Computed values

compound; system; theory; remark; result
adsorbed CH₃C(C)CH₂ on Al/Ni-terminated NiAl(110); -; optB88-vdW//rev-vdW-DF2; the same calculation in rev-vdW-DF2 missed its lab check; formation energy (against CH4(g) and H2(g)) 4.35 eV
cyclo[CH(Si)CHCHCHCH] adsorbed on Co/Si-terminated CoSi2(110); -; RPBE//rev-vdW-DF2; the same calculation in rev-vdW-DF2 missed its lab check; formation energy (against SiH4(g), CH4(g) and H2(g)) 6.16 eV
adsorbed SiICH₃ on Si-terminated tetragonal MoSi₂(112); -; r²SCAN+rVV10//rev-vdW-DF2; the same calculation in rev-vdW-DF2 missed its lab check; formation energy (against CH4(g), SiH4(g), HI(g) and H2(g)) -1.50 eV
F on O's site in amorphous In-Ga-Zn oxide (In:Ga:Zn = 1:3:2); at an O site originally bonded to Ga at 1.84 Å, Zn at 1.89 Å, In at 2.16 Å, Fermi level at the conduction band minimum, against ½F2 and ½O2; HSE; "a learned potential made the glass; not checked against measurements; one site in one model; may include the glass's own relaxation"; formation energy (charge +1) -0.59 eV